Q: What does SevenNet-0 (machine-learned potential) give for a neutral Cl-on-P antisite in Ba2TlPCl2 (space group P-6m2) (24-atom cell, from the pure elements)?
A: The formation energy is -3.08 eV.